With HSE06-D3//r²SCAN+rVV10, we obtain for acetylacetone (enol) adsorbed on amorphous Si3N4 with 4.3 F and 4.3 NH per nm² (0.86 intact molecules per nm²) (remark: not checked against measurements; one small patch, and a learned potential made the glass; the surface is metastable, as it has a lower form) an adsorption energy (negative if bound) of -0.85 eV.

With RPBE-D3//r²SCAN+rVV10, we obtain for SiH2Cl2 on (2×2)-reconstructed GaAs(100) terminated in As–S bonded pairs (0.78 intact molecules per nm²) (remark: not checked against measurements) an adsorption energy (negative if bound) of -0.50 eV.

With RPBE//rev-vdW-DF2, we obtain for Ni(Me-amd)2 adsorbed on Al/Ni-terminated NiAl(110) precovered with 1.8 CH3CH(CH2)CH3 per nm² (1.64 nm² cell, Me-amd: N,N'-dimethylacetamidinate) (remark: the same calculation in rev-vdW-DF2 missed its lab check on clean surfaces) an adsorption energy E_ads (negative = bound) of -0.86 eV and an adsorption energy penalty vs. the clean surface (positive = weaker binding) of 0.12 eV.

With r²SCAN+rVV10//rev-vdW-DF2, we obtain for atomic I adsorbed on Al-terminated D023-ZrAl3(110) (remark: the same calculation in rev-vdW-DF2 missed its lab check) an adsorption energy E_ads (negative = bound) of -3.16 eV and an E_form using HI gas and H2 gas as references of -2.07 eV.

Calculations on C2H4 adsorbed on Cl-terminated Ge(100)-(2×1) with one Cl per dimer atom (0.78 intact molecules per nm²) with r²SCAN+rVV10 (remark: not checked against measurements; at best metastable, as a reacted form is lower in r2SCAN+rVV10) yield an adsorption energy (negative if bound) of -0.17 eV.

With ωB97M-V//r²SCAN+rVV10, we obtain for SiH3(NiPr2) on the unpassivated (111) face of bixbyite-phase In2O3 (0.56 intact molecules per nm²) (remark: not checked against measurements; at best metastable, as a reacted form is lower in r2SCAN+rVV10) an adsorption energy (negative if bound) of -1.23 eV.

With r²SCAN+rVV10//rev-vdW-DF2, we obtain for Ru(Me-amd)2(CO)2 adsorbed on Ru(0001) precovered with 23.9 B per nm² (1.59 nm² cell, Me-amd: N,N'-dimethylacetamidinate) (remark: the same calculation in rev-vdW-DF2 missed its lab check on clean surfaces; the surface itself rearranges; the search may have missed a lower arrangement of the layer) an adsorption energy E_ads (negative = bound) of -3.12 eV.

With r²SCAN+rVV10//rev-vdW-DF2, we obtain for CH3 adsorbed on Ru/Si-terminated CsCl-type RuSi(110) precovered with 8.2 CH3 per nm² (simulation cell of 0.97 nm² in the surface plane) (remark: the same calculation in rev-vdW-DF2 missed its lab check on clean surfaces; the surface itself rearranges; the layer rearranges into a higher form than its reference, and a lower one may exist) an adsorption energy E_ads (negative = bound) of -0.88 eV and an adsorption energy penalty vs. the clean surface (positive = weaker binding) of 0.80 eV.

Calculations on HfBr4(ads) on HfN(100) with Hf/N termination with rev-vdW-DF2 (remark: this method missed its lab check) yield an adsorption energy E_ads (negative = bound) of -4.48 eV and a formation energy with Hf(s), HBr(g) and H2(g) as reference states of -10.00 eV.

Calculations on NO adsorbed on Mo(110) precovered with 3.6 PF3 per nm² (1.12 nm² cell) with optB88-vdW//rev-vdW-DF2 (remark: the same calculation in rev-vdW-DF2 missed its lab check on clean surfaces) yield an adsorption energy E_ads (negative = bound) of -3.79 eV and an adsorption energy penalty vs. the clean surface (positive = weaker binding) of 0.01 eV.

With vdW-DF2, we obtain for the W(CO)6 adsorption complex on clean Al(111) (0.91 intact molecules per nm²) (remark: the same calculation in r2SCAN+rVV10 missed its lab check; at best metastable, as a reacted form is lower in r2SCAN+rVV10) an adsorption energy (negative if bound) of -0.37 eV.

Calculations on CO on m-ZrO2(-111) bearing 2.3 singly coordinated OH, 2.3 bridging OH and 2.3 molecular H2O per nm² (0.75 intact molecules per nm²) with RPBE-D3//r²SCAN+rVV10 (remark: not checked against measurements) yield an adsorption energy (negative if bound) of -0.31 eV.

With ωB97M-V//r²SCAN+rVV10, we obtain for N2H4 on m-HfO2(-111) bearing 2.3 singly coordinated OH, 2.3 bridging OH and 2.3 molecular H2O per nm² (0.76 intact molecules per nm²) (remark: not checked against measurements) an adsorption energy (negative if bound) of -1.49 eV.

Calculations on AlCl3/Al-terminated RuAl(100) with an Cl precoverage of 5.6 nm⁻² (simulation cell of 1.07 nm² in the surface plane) with RPBE//rev-vdW-DF2 (remark: the same calculation in rev-vdW-DF2 missed its lab check on clean surfaces; the search may have missed a lower arrangement of the layer) yield an adsorption energy E_ads (negative = bound) of -0.46 eV and an adsorption energy penalty vs. the clean surface (positive = weaker binding) of 1.22 eV.

With RPBE//rev-vdW-DF2, we obtain for SiH4* on N(CH3)2-precovered Si-terminated t-WSi2(112) (4.0 N(CH3)2 per nm²) (simulation cell of 1.24 nm² in the surface plane) (remark: the same calculation in rev-vdW-DF2 missed its lab check on clean surfaces) an adsorption energy E_ads (negative = bound) of 0.17 eV and an adsorption energy penalty vs. the clean surface (positive = weaker binding) of 0.07 eV.

With rev-vdW-DF2//r²SCAN+rVV10, we obtain for W(NtBu)2(NMe2)2 adsorbed on fluorinated bixbyite Y2O3(111), with 3.1 bridging F per nm² (0.52 intact molecules per nm²) (remark: not checked against measurements) an adsorption energy (negative if bound) of -1.69 eV.

Calculations on SiF4 adsorbed on fluorinated rutile SnO2(110), with 4.7 terminal F and 4.7 bridging F per nm² (coverage 0.78 per nm², intact) with RPBE-D3//r²SCAN+rVV10 (remark: not checked against measurements; depends on the slab's thickness) yield an adsorption energy (negative if bound) of -0.20 eV.

Calculations on SiH2I2 adsorbed on bare In0.5Ga0.5As(110) (coverage 0.69 per nm², intact) with RPBE-D3//r²SCAN+rVV10 (remark: the same calculation in r2SCAN+rVV10 missed its lab check; the alloy is an ordered stand-in; at best metastable, as a reacted form is lower in r2SCAN+rVV10) yield an adsorption energy (negative if bound) of -0.75 eV.

With RPBE-D3//r²SCAN+rVV10, we obtain for Pt(MeCp)Me3 adsorbed on GaN(0001), with OH on three in four of the top Ga atoms and H2O on the rest (0.95 intact molecules per nm²) (remark: not checked against measurements; the slab has an unscreened polarization field; the surface is metastable, as it has a lower form) an adsorption energy (negative if bound) of -0.60 eV.

With rev-vdW-DF2, we obtain for SiH3CH3/Si-terminated NbSi2(10-12) with an Cl precoverage of 9.1 nm⁻² (simulation cell of 1.53 nm² in the surface plane) (remark: this method missed its lab check on clean surfaces; the surface itself rearranges; an adsorbed state may be short-lived; the layer has a lower arrangement that the search missed; the search may have missed a lower arrangement of the layer; may include a further rebuilding of the surface) an adsorption energy E_ads (negative = bound) of -0.37 eV.

With ωB97M-V//r²SCAN+rVV10, we obtain for dicobalt hexacarbonyl tert-butylacetylene adsorbed on bare Si0.5Ge0.5(100), with buckled dimers (p(2×2)) (0.41 intact molecules per nm²) (remark: the same calculation in r2SCAN+rVV10 missed its lab check; partly dissociated, with a bond stretched by over 18%; one random arrangement of the alloy) an adsorption energy (negative if bound) of -2.88 eV.

Calculations on NH3 adsorbed on Al/Cu-terminated θ-CuAl2(101) with RPBE//rev-vdW-DF2 (remark: the same calculation in rev-vdW-DF2 missed its lab check) yield an adsorption energy E_ads (negative = bound) of -0.50 eV.

With RPBE//rev-vdW-DF2, we obtain for adsorbed Co(CO)4 on the silicon-terminated (111) surface of CoSi2 already bearing 5.4 CH3 per square nanometer (simulation cell of 1.12 nm² in the surface plane) (remark: the same calculation in rev-vdW-DF2 missed its lab check on clean surfaces; the surface itself rearranges) an adsorption energy E_ads (negative = bound) of -0.22 eV and an adsorption energy penalty vs. the clean surface (positive = weaker binding) of 0.36 eV.

Calculations on GeH4 on rutile TiO2(110) with a fluorinated surface of 5.2 terminal and 5.2 bridging F per nm² (0.87 intact molecules per nm²) with RPBE-D3//r²SCAN+rVV10 (remark: not checked against measurements; depends on the slab's thickness; the surface is metastable, as it has a lower form; at best metastable, as a reacted form is lower in r2SCAN+rVV10) yield an adsorption energy (negative if bound) of -0.20 eV.